DFT results

RhH* dissociation to Rh* and H* on the Rh(111) surface by optB88-vdW//rev-vdW-DF2 (remark: this method puts whole depositions too far uphill) -> energy of reaction with all species adsorbed separately 0.06 eV
amorphous multicomponent oxide with In, Ga and Zn cations in a mole ratio of 2:3:1, O atom (bonded to 1 In and 2 Ga; 3.55 Å from the defect) at interstitial H (charge -1; as H on metal; nearest metals In at 1.8 Å, Ga at 1.8 Å, Zn at 2.8 Å, Ga at 3.0 Å and In at 3.1 Å) by r²SCAN (remark: not checked against measurements; a learned potential made the glass; usually not the lowest form at this charge; without the cell's charged background, about 0.2 eV higher per unit of positive charge; with the core hole its sign may differ) -> O 1s BE shift (initial state only) vs. mean O BE of the defect-free film 0.19 eV, initial-state chemical shift of the O 1s XPS binding energy from the same atom's defect-free value 0.02 eV
N + Cl system (two neutral atoms in free space), lowest state found, referenced to the free atoms by scalar-relativistic r²SCAN (remark: not checked against measurements) -> interatomic potential energy U(r) at r = 0.1 Å 8947.0 eV, interatomic potential energy U(r) at r = 0.125 Å 6291.9 eV, interatomic potential energy U(r) at r = 0.15 Å 4660.1 eV, interatomic potential energy U(r) at r = 0.2 Å 2802.8 eV, interatomic potential energy U(r) at r = 0.25 Å 1792.4 eV, interatomic potential energy U(r) at r = 0.3 Å 1190.9 eV
first intermediate in the aqueous cleavage of the Si-O bond of Si(OPO(OH)2)(OSiH3)2-OSiH3 (a cluster model of SiO2) by water (helped by H3PO4), 3 further explicit waters, etchant at 1 mol/L, associative path; at this point: adduct by ωB97M-V/SMD//B3LYP-D4 -> Wiberg bond index of the Si–O bond to the leaving group 0.72, IAO net charge q(Si) of the central atom 1.88 e, intrinsic atomic orbital (IAO) charge of the departing oxygen -1.01 e